{"compound": "CaF2-type Al₂Pt", "method": "SOGGA11", "density of states N(E) averaged over approximately EF ± 0.4 eV [states/eV per atom]": 0.395}
{"compound": "Zr2Co", "space_group": "I4/mcm", "method": "HISS", "density of states N(E) averaged over approximately EF ± 0.4 eV [states/eV per atom]": 0.678}
{"compound": "Al₄Cu₂Rh", "space_group": "Cmmm", "system": "Fe dopant on a Cu site, 1 in 8", "method": "DFT-HSE06", "density of states N(E) averaged over approximately EF ± 0.4 eV [states/eV per atom]": 0.218, "DOS spin polarization near EF [%]": -1.58}
{"compound": "Al₃Y₉N₂", "space_group": "P3̄m1", "system": "neutral Al vacancy defect (site 2 of 2), 28-atom cell", "method": "DFT (LDA)", "density of states N(E) averaged over approximately EF ± 0.4 eV [states/eV per atom]": 0.827}